We ran HSE06 on Rh in Fm-3m (-1% biaxial strain in the (110) plane) and found that its calculated bandgap energy is 0.00 eV. Experiment gives unstrained Rh (Fm-3m) a band gap of 0 eV (a metal, no gap).

When monoclinic Ti₂NbVO₈F₂ in Cm (same cell size and shape as Zr₂NbVO₈F₂) is calculated with HSE06, the calculated bandgap energy is 3.86 eV.